Calculated properties

Re at the coincidence interface of Ru(0001) with O-terminated α-quartz SiO2(0001), most stable site, one solute atom per 0.82 nm², matched at 13:4 surface cells, rotated by 13.9°, SiO2 strained by -0.9% and -0.9% | r2SCAN (remark: an idealized interface, with no sites tried inside the SiO2) | smallest Re-O spacing around the Re solute: 2.04 Å | smallest Re-Ru spacing around the Re solute: 2.55 Å | smallest Re-Si spacing around the Re solute: 2.77 Å | QTAIM charge of the Re solute: 0.83 e | rhenium solute atomic volume from Voronoi analysis: 12.3 Å^3